Simulation summary

Compound; Space group; Functional; Atomic volume [A^3/atom]
ZrZnBi; I4/mmm; PET-OMat-S (machine-learned potential); 23.1